rhombohedral Zn2Al3InO8 (R-3m, rhombohedral) by AM05 (remark: doubtful: it includes the strain energy of another functional's geometry) => energy relative to the composition-weighted average of ZnAl2O4 and ZnIn2O4 in their Fd-3m forms 44.70 meV per atom